Computed values

When initially bare amorphous Al2O3, after adsorbing 14.4 HF per nm² (1.11 nm² cell) is calculated with r2SCAN+rVV10 (remark: a rebuilt layer, which a real surface needn't reach; from a provisional projection; one patch of a glass that a learned potential made; the slab may be too thin), the mean ICOHP of the intact back bonds to Al before the modification (surface O bonded to 1 H of the added atoms) is -6.37 eV and the mean ICOHP of the intact back bonds to Al after the modification (surface O bonded to 1 H of the added atoms) is -5.31 eV.

When initially bare NiAl(110), after adsorbing 4.3 Br per nm² (0.92 nm² cell) is calculated with r2SCAN+rVV10 (remark: from a provisional projection), the mean ICOHP of the intact back bonds to Al before the modification (surface Ni bonded to 1 Br of the added atoms) is -1.56 eV and the mean ICOHP of the intact back bonds to Al after the modification (surface Ni bonded to 1 Br of the added atoms) is -1.44 eV.

We ran r2SCAN+rVV10 on initially bare AlN(10-10), after adsorbing 6.5 H per nm² (0.93 nm² cell) (remark: from a provisional projection) and found that its mean ICOHP of the intact back bonds to Al before the modification (surface N bonded to 1 H of the added atoms) is -6.81 eV and its mean ICOHP of the intact back bonds to Al after the modification (surface N bonded to 1 H of the added atoms) is -5.44 eV.

When initially clean Al(110) after adsorption of 8.9 I atoms per nm² (surface unit cell of 0.90 nm²) is calculated with r2SCAN+rVV10 (remark: a rebuilt layer, which a real surface needn't reach; from a provisional projection), the mean ICOHP of the intact back bonds to Al before the modification (surface Al bonded to 1 I of the added atoms) is -2.19 eV and the mean ICOHP of the intact back bonds to Al after the modification (surface Al bonded to 1 I of the added atoms) is -2.16 eV.

When S-adsorbed RuAl(110) (θ = 16.0 S/nm², initially adsorbate-free surface) (surface unit cell of 1.00 nm²) is calculated with r2SCAN+rVV10 (remark: a rebuilt layer, which a real surface needn't reach; from a provisional projection; r2SCAN+rVV10's magnetism here may be an artefact), the mean ICOHP of the intact back bonds to Al before the modification (surface Ru bonded to 2 S of the added atoms) is -1.74 eV and the mean ICOHP of the intact back bonds to Al after the modification (surface Ru bonded to 2 S of the added atoms) is -1.58 eV.